{"compound": "BaSF", "space_group": "C2/m", "method": "r²SCAN", "D_calc [g/cm³]": 4.57, "ΔE vs. competing phases [meV per atom]": -14, "crystal binding energy relative to isolated atoms [eV atom⁻¹]": 4.90}
{"compound": "strontium beryllium silicide SrBeSi", "space_group": "P63/mmc", "method": "r²SCAN", "D_calc [g/cm³]": 3.19, "ΔE vs. competing phases [meV per atom]": 43, "crystal binding energy relative to isolated atoms [eV atom⁻¹]": 3.75, "DOS at the Fermi level [per eV per atom]": 0.22}
{"compound": "manganese titanium chloride MnTi2Cl6", "space_group": "P-31m", "method": "r2SCAN+U+rVV10", "D_calc [g/cm³]": 2.92}
{"compound": "barium cobalt titanium oxide Ba4Co2Ti2O11", "space_group": "I4/mmm", "method": "r²SCAN", "D_calc [g/cm³]": 6.14, "crystal binding energy relative to isolated atoms [eV atom⁻¹]": 5.77}
{"compound": "Cs2CrSiN4", "space_group": "F-43m", "method": "r2SCAN+rVV10", "D_calc [g/cm³]": 5.20, "ΔE vs. competing phases [meV per atom]": -6, "crystal binding energy relative to isolated atoms [eV atom⁻¹]": 4.42}
{"compound": "intermetallic Ho4Ni3Bi4", "space_group": "P-43m", "method": "GGA-PBE", "D_calc [g/cm³]": 10.40, "ΔE vs. competing phases [meV per atom]": 20, "DOS at the Fermi level [per eV per atom]": 0.121}
{"compound": "LiSr2GaGe2", "space_group": "Fmmm", "method": "r²SCAN", "D_calc [g/cm³]": 4.35, "ΔE vs. competing phases [meV per atom]": 52, "crystal binding energy relative to isolated atoms [eV atom⁻¹]": 3.21, "DOS at the Fermi level [per eV per atom]": 0.38}
{"compound": "lithium manganese copper phosphide Li3Mn7Cu3P7", "space_group": "Cm", "method": "r²SCAN", "D_calc [g/cm³]": 4.26, "crystal binding energy relative to isolated atoms [eV atom⁻¹]": 3.67, "DOS at the Fermi level [per eV per atom]": 0.208}
{"compound": "potassium uranium osmium oxide KUOsO6", "space_group": "F-43m", "method": "r²SCAN", "D_calc [g/cm³]": 7.18, "ΔE vs. competing phases [meV per atom]": 60, "crystal binding energy relative to isolated atoms [eV atom⁻¹]": 5.74}
{"compound": "potassium nickel germanide K3NiGe5", "space_group": "R32", "method": "r²SCAN", "D_calc [g/cm³]": 3.72, "ΔE vs. competing phases [meV per atom]": 94, "crystal binding energy relative to isolated atoms [eV atom⁻¹]": 3.11, "DOS at the Fermi level [per eV per atom]": 0.32}
{"compound": "potassium lithium arsenide K2LiAs", "space_group": "Cmcm", "method": "r²SCAN", "D_calc [g/cm³]": 2.19, "ΔE vs. competing phases [meV per atom]": -2, "crystal binding energy relative to isolated atoms [eV atom⁻¹]": 2.13}
{"compound": "cesium cerium copper selenide CsCeCuSe3", "space_group": "Cmcm", "method": "r²SCAN", "D_calc [g/cm³]": 5.27, "crystal binding energy relative to isolated atoms [eV atom⁻¹]": 4.20}
{"compound": "rubidium tungsten sulfide Rb2WS4", "space_group": "Ama2", "method": "r2SCAN+rVV10", "D_calc [g/cm³]": 3.56, "ΔE vs. competing phases [meV per atom]": 53, "crystal binding energy relative to isolated atoms [eV atom⁻¹]": 4.31}
{"compound": "intermetallic Ti2Be", "space_group": "P4/mmm", "method": "r2SCAN+rVV10", "D_calc [g/cm³]": 3.90, "crystal binding energy relative to isolated atoms [eV atom⁻¹]": 4.38, "DOS at the Fermi level [per eV per atom]": 0.349}
{"compound": "TaRuSi", "space_group": "Ima2", "method": "r²SCAN", "D_calc [g/cm³]": 11.82, "crystal binding energy relative to isolated atoms [eV atom⁻¹]": 6.99, "DOS at the Fermi level [per eV per atom]": 0.585}
{"compound": "CaNiO2", "space_group": "Fd-3m", "method": "r2SCAN+U", "D_calc [g/cm³]": 4.87, "ΔE vs. competing phases [meV per atom]": 65}
{"compound": "CuSi2O5", "space_group": "Imm2", "method": "r2SCAN+D4", "D_calc [g/cm³]": 2.89}
{"compound": "manganese oxide MnO", "space_group": "I-4m2", "method": "r²SCAN", "D_calc [g/cm³]": 4.62, "crystal binding energy relative to isolated atoms [eV atom⁻¹]": 4.95, "expt.": "MnO (Fm-3m): cohesive energy 219 kcal/mol (six-coordinate structure); MnO (manganosite, Fm-3m): density 5.364 g/cm³ (printed as specific gravity)"}
{"compound": "intermetallic Li11Ga3", "space_group": "R3m", "method": "GGA-PBE", "D_calc [g/cm³]": 2.06, "ΔE vs. competing phases [meV per atom]": 8, "crystal binding energy relative to isolated atoms [eV atom⁻¹]": 2.02, "DOS at the Fermi level [per eV per atom]": 0.42}
{"compound": "thallium palladium fluoride Tl5Pd2F13", "space_group": "I4/mmm", "method": "r²SCAN", "D_calc [g/cm³]": 7.99, "ΔE vs. competing phases [meV per atom]": 20, "crystal binding energy relative to isolated atoms [eV atom⁻¹]": 3.33}
{"compound": "rhenium iron boride ReFeB", "space_group": "Pnma", "method": "GGA-PBE", "D_calc [g/cm³]": 13.96, "ΔE vs. competing phases [meV per atom]": 26, "crystal binding energy relative to isolated atoms [eV atom⁻¹]": 6.59, "DOS at the Fermi level [per eV per atom]": 0.65}
{"compound": "rubidium copper oxide Rb2Cu3O4", "space_group": "R-3m", "method": "r²SCAN", "D_calc [g/cm³]": 4.74, "ΔE vs. competing phases [meV per atom]": 53, "crystal binding energy relative to isolated atoms [eV atom⁻¹]": 3.70}
{"compound": "manganese indium gallium oxide MnInGaO4", "space_group": "R3m", "method": "r2SCAN+U", "D_calc [g/cm³]": 5.96, "ΔE vs. competing phases [meV per atom]": 24}
{"compound": "intermetallic LaRu2Zn2", "space_group": "P4/nmm", "method": "r²SCAN", "D_calc [g/cm³]": 8.58, "crystal binding energy relative to isolated atoms [eV atom⁻¹]": 3.97, "DOS at the Fermi level [per eV per atom]": 0.58}
{"compound": "CsNaSe", "space_group": "P4/nmm", "method": "r²SCAN", "D_calc [g/cm³]": 3.85, "ΔE vs. competing phases [meV per atom]": -48, "crystal binding energy relative to isolated atoms [eV atom⁻¹]": 2.75}
{"compound": "potassium copper zinc oxide K2Cu2ZnO4", "space_group": "I4/mmm", "method": "r²SCAN", "D_calc [g/cm³]": 3.73, "ΔE vs. competing phases [meV per atom]": 148, "crystal binding energy relative to isolated atoms [eV atom⁻¹]": 3.58}
{"compound": "NaMn2AsSe", "space_group": "P4mm", "method": "r²SCAN", "D_calc [g/cm³]": 3.91, "crystal binding energy relative to isolated atoms [eV atom⁻¹]": 3.38}
{"compound": "sodium copper carbide NaCuC2", "space_group": "P4/mmm", "method": "r²SCAN", "D_calc [g/cm³]": 2.69, "ΔE vs. competing phases [meV per atom]": 282, "crystal binding energy relative to isolated atoms [eV atom⁻¹]": 4.77}
{"compound": "cesium ytterbium cadmium fluoride Cs2YbCdF6", "space_group": "Fm-3m", "method": "r²SCAN", "D_calc [g/cm³]": 5.88, "crystal binding energy relative to isolated atoms [eV atom⁻¹]": 4.15, "DOS at the Fermi level [per eV per atom]": 0.383}
{"compound": "intermetallic Re2IrGa", "space_group": "Cmcm", "method": "r²SCAN", "D_calc [g/cm³]": 18.05, "ΔE vs. competing phases [meV per atom]": 347, "crystal binding energy relative to isolated atoms [eV atom⁻¹]": 6.22, "DOS at the Fermi level [per eV per atom]": 0.53}
{"compound": "Mn2AlGeTe6", "space_group": "R3", "method": "r²SCAN", "D_calc [g/cm³]": 5.58, "ΔE vs. competing phases [meV per atom]": 70, "crystal binding energy relative to isolated atoms [eV atom⁻¹]": 3.08, "DOS at the Fermi level [per eV per atom]": 0.37}
{"compound": "MnB2O4", "space_group": "Ama2", "method": "r2SCAN+U", "D_calc [g/cm³]": 3.95}